At the rev-vdW-DF2//r2SCAN+rVV10 level, the reaction CH3* → CH3(g) (desorption of a radical) at a surface C atom on otherwise H-covered (000$\bar{1}$) surface of 4H-SiC (H adsorbed on a neighbouring C atom, 0.98 nm² slab cell) (remark: not checked against measurements) shows an energy cost of desorption of 3.85 eV. According to r2SCAN+rVV10, the reaction C2H5* → C2H5(g) (desorption of a radical) at a surface As adatom on otherwise clean GaAs(111)B-2×2 (an adjacent As free of adsorbates, cell area 1.66 nm²) (remark: not checked against measurements) has an energy cost of desorption of 0.70 eV.